Computed values

HSE06 predicts that Ga at the Zr position next to Nb at the Zr position (GaZr–NbZr) in monoclinic O2Zr (most stable configuration of each charge state) (remark: the pair may not be bound; the supercell may bias an open shell's anisotropy; not checked against measurements) has a P_min (q = -2, E_F at VBM), lowest principal value of the elastic dipole tensor P_ij (P > 0 for expansion) of -9.2 eV, an intermediate principal double-force moment of the defect (elastic dipole, positive = expansive), charge -2, Fermi level at the top of the valence band of -3.1 eV and a largest principal elastic dipole component, q = -2, Fermi level referenced to and set at the VBM (positive sign for lattice dilation) of 3.4 eV.
HSE06 gives La at the Zr position next to W at the Hf position (LaZr–WHf) in HfO4Zr (Pc) (ordered alloy, lowest-energy configuration for each charge state) (remark: the supercell may bias an open shell's anisotropy; not checked against measurements) a P_min (q = -1, E_F at VBM), lowest principal value of the elastic dipole tensor P_ij (P > 0 for expansion) of 9.9 eV, an intermediate principal double-force moment of the defect (elastic dipole, positive = expansive), charge -1, Fermi level at the top of the valence band of 14.7 eV and a largest principal elastic dipole component, q = -1, Fermi level referenced to and set at the VBM (positive sign for lattice dilation) of 21.7 eV.